{"formula": "CH3N3O2Se", "sg": "#2", "case": "+1.6% biaxial strain in the (010) plane", "xc": "HSE06+D3", "calculated band gap [eV]": 5.17}